Computed values

With HSE, we obtain for irarsite (IrAsS) in #198 (carriers: electrons) a smallest principal electron effective mass (HSE06) of 0.65 m₀, an effective mass m* of electrons along the axis of largest mass from the HSE06 hybrid functional of 0.65 m₀, an assured HSE06 electron DOS effective mass of 0.60 m₀, an electron Fermi-surface complexity factor calculated with the HSE06 hybrid functional of 0.9, an assured Fermi surface complexity factor for electrons from HSE06 of 0.9 and a minimum vertical separation between the two lowest conduction bands near the CBM (HSE06) of 0.47 eV.
With HSE, we obtain for magnesium cyanamide (MgCN₂) in #166 (carriers: electrons) a smallest principal electron effective mass (HSE06) of 0.68 m₀, an effective mass m* of electrons along the axis of largest mass from the HSE06 hybrid functional of 1.03 m₀, an assured HSE06 electron DOS effective mass of 2.05 m₀, an electron Fermi-surface complexity factor calculated with the HSE06 hybrid functional of 3.6, an assured Fermi surface complexity factor for electrons from HSE06 of 3.6 and a smallest HSE06 direct gap between the first and second conduction bands near the band edge (up to 5 eV) of 3.30 eV.
With HSE, we obtain for Zn₂GeSiP₄ in #82 (carriers: electrons) a smallest principal electron effective mass (HSE06) of 0.38 m₀, an effective mass m* of electrons along the axis of largest mass from the HSE06 hybrid functional of 0.90 m₀, an assured HSE06 electron DOS effective mass of 0.69 m₀, an electron Fermi-surface complexity factor calculated with the HSE06 hybrid functional of 1.2, an assured Fermi surface complexity factor for electrons from HSE06 of 1.2 and a minimum vertical separation between the two lowest conduction bands near the CBM (HSE06) of 0.27 eV.
Calculations on In₄Sc₂O₉ in #165 (carriers: electrons) with HSE yield a smallest principal electron effective mass (HSE06) of 0.32 m₀, an effective mass m* of electrons along the axis of largest mass from the HSE06 hybrid functional of 0.36 m₀, an assured HSE06 electron DOS effective mass of 0.33 m₀, an electron Fermi-surface complexity factor calculated with the HSE06 hybrid functional of 1, an assured Fermi surface complexity factor for electrons from HSE06 of 1 and a minimum vertical separation between the two lowest conduction bands near the CBM (HSE06) of 0.84 eV.
Calculations on high-temperature germanium disulfide (carriers: electrons) with HSE yield a smallest principal electron effective mass (HSE06) of 0.31 m₀, an effective mass m* of electrons along the axis of largest mass from the HSE06 hybrid functional of 9.72 m₀, an assured HSE06 electron DOS effective mass of 1.57 m₀, an electron Fermi-surface complexity factor calculated with the HSE06 hybrid functional of 2.8, an assured Fermi surface complexity factor for electrons from HSE06 of 2.8 and a minimum vertical separation between the two lowest conduction bands near the CBM (HSE06) of 0.02 eV.
Calculations on In4Se3S in R3m (carriers: electrons) with HSE yield a smallest principal electron effective mass (HSE06) of 0.12 m₀, an effective mass m* of electrons along the axis of largest mass from the HSE06 hybrid functional of 0.16 m₀, an assured HSE06 electron DOS effective mass of 0.14 m₀, an electron Fermi-surface complexity factor calculated with the HSE06 hybrid functional of 1, an assured Fermi surface complexity factor for electrons from HSE06 of 1 and a minimum vertical separation between the two lowest conduction bands near the CBM (HSE06) of 0.52 eV.
With HSE, we obtain for InGeTe3 in R-3 (carriers: electrons) a smallest principal electron effective mass (HSE06) of 0.12 m₀, an effective mass m* of electrons along the axis of largest mass from the HSE06 hybrid functional of 0.32 m₀, an assured HSE06 electron DOS effective mass of 0.15 m₀, an electron Fermi-surface complexity factor calculated with the HSE06 hybrid functional of 1.1, an assured Fermi surface complexity factor for electrons from HSE06 of 1.1 and a minimum vertical separation between the two lowest conduction bands near the CBM (HSE06) of 0.41 eV.
Calculations on Sr2La2MgTi3O12 in P1 (carriers: electrons) with HSE yield a smallest principal electron effective mass (HSE06) of 0.54 m₀, an assured HSE06 electron DOS effective mass of 1.65 m₀, an electron Fermi-surface complexity factor calculated with the HSE06 hybrid functional of 3.3, an assured Fermi surface complexity factor for electrons from HSE06 of 2.6, a minimum vertical separation between the two lowest conduction bands near the CBM (HSE06) of 0.57 eV and a smallest HSE06 direct gap between the first and second conduction bands near the band edge (up to 5 eV) of 0.57 eV.
With HSE, we obtain for In₂GeTe in #122 (carriers: electrons) a smallest principal electron effective mass (HSE06) of 0.03 m₀, an effective mass m* of electrons along the axis of largest mass from the HSE06 hybrid functional of 0.04 m₀, an assured HSE06 electron DOS effective mass of 0.03 m₀, an electron Fermi-surface complexity factor calculated with the HSE06 hybrid functional of 0.8, an assured Fermi surface complexity factor for electrons from HSE06 of 0.8 and a minimum vertical separation between the two lowest conduction bands near the CBM (HSE06) of 1.18 eV.
With HSE, we obtain for CdAg₂GeSe₄ in #33 (carriers: electrons) a smallest principal electron effective mass (HSE06) of 0.12 m₀, an effective mass m* of electrons along the axis of largest mass from the HSE06 hybrid functional of 0.13 m₀, an assured HSE06 electron DOS effective mass of 0.12 m₀, an electron Fermi-surface complexity factor calculated with the HSE06 hybrid functional of 0.9, an assured Fermi surface complexity factor for electrons from HSE06 of 0.9 and a minimum vertical separation between the two lowest conduction bands near the CBM (HSE06) of 1.11 eV.
With HSE, we obtain for BaZnBe2O4 in P-62c (carriers: electrons) a smallest principal electron effective mass (HSE06) of 0.47 m₀, an effective mass m* of electrons along the axis of largest mass from the HSE06 hybrid functional of 0.95 m₀, an assured HSE06 electron DOS effective mass of 0.58 m₀, an electron Fermi-surface complexity factor calculated with the HSE06 hybrid functional of 1, an assured Fermi surface complexity factor for electrons from HSE06 of 1 and a minimum vertical separation between the two lowest conduction bands near the CBM (HSE06) of 0.29 eV.